Computed values

| formula | space group | case | functional | remark | result |
|---|---|---|---|---|---|
| Sr2PbSnO6 | P4/mmm | - | LDA | doubtful | DOS near E_F (about ±0.2 eV) 0.013 states/eV per atom |
| HfTi3Si2Ge2 | Pm | -2.25% biaxial strain in the (001) plane, other dimensions held | r2SCAN | - | DOS near E_F (about ±0.2 eV) 0.275 states/eV per atom; total energy per atom referenced to zero strain 19.41 meV per atom; mean in-plane stress σ_∥ (positive = tensile) -8.880 GPa |
| C15 NbCr2 | #227 | - | WC | - | DOS near E_F (about ±0.2 eV) 1.119 states/eV per atom |
| ordered Sn0.25Ge0.125Si0.625 | #156 | - | PBEsol | - | DOS near E_F (about ±0.2 eV) 0.219 states/eV per atom |